{"compound": "trigonal MnFe2Pt intermetallic", "space_group": "P3m1", "method": "SCAN", "near-Fermi-level density of states (DOS, window half-width ≈ 0.2 eV) [states/eV per atom]": 0.904, "mean magnitude of the group velocity on the Fermi surface [10⁵ m/s]": 3.067, "near-EF spin polarization [%]": -62.96, "largest atomic spin magnetic moment [Bohr magnetons]": 3.569}
{"compound": "rhombohedral gold copper oxide AuCu3O2", "space_group": "R-3m", "system": "pressurized to 2.5 GPa", "method": "WC", "directionally averaged hole effective mass (harmonic mean) [mₑ]": 1.148}
{"compound": "3C-SiC", "space_group": "F-43m", "system": "biaxially strained by +1% in the (111) plane", "method": "GW (G₀W₀@LDA)", "theoretical VBM–CBM gap [eV]": 2.20, "experiment": "unstrained SiC (β (cubic, diamond-type), F-43m): band gap = 2.2 eV"}
{"compound": "trigonal Mo3VS4Se4", "space_group": "P3m1", "system": "biaxially strained by +1% in the (0001) plane", "method": "rSCAN", "theoretical VBM–CBM gap [eV]": 0.00}